First-principles data

According to r²SCAN+rVV10, (Mg, W)-codoped w-GaN with Mg on 12.5% and W on 4.17% of cation sites (stress-free, one quasi-random Ga40Mg6W2N48 cell, single domain) (remark: not checked against measurements) has a C$_{11}$ of 321 GPa, a C$_{12}$ of 129 GPa, a C$_{13}$ of 98 GPa, a C$_{33}$ of 326 GPa and a C$_{44}$ of 86 GPa. At the GGA-PBEsol level, diffusion of the pair of substitutional O and a vacancy on N sites along the (10-12) twin boundary in WC-type TaN (remark: not checked against measurements) shows an E$_m$ along [10$\bar{1}$$\bar{1}$] of 4.84 eV. According to HSE06 on r²SCAN geometries, an O atom (bonded to 3 In and 1 Zn at 1.98 to 2.19 Å) in indium zinc oxide (amorphous, 2 In per 1 Zn) (defect-free, quenched sample 6) (remark: such values missed their lab check; a learned potential made the glass) has a NQCC C_Q for ¹⁷O of 3.83 MHz. According to r²SCAN, a Ga atom (bonded to 4 O at 1.81 to 1.90 Å) in amorphous In-Ga oxide (In:Ga = 1:1) (defect-free, quenched sample 5) (remark: such values missed their lab check; a learned potential made the glass; the sign means little, as η is near 1) has a gallium-71 quadrupolar coupling C_Q of -13.2 MHz and a quadrupolar asymmetry parameter η$_Q$ of 0.97.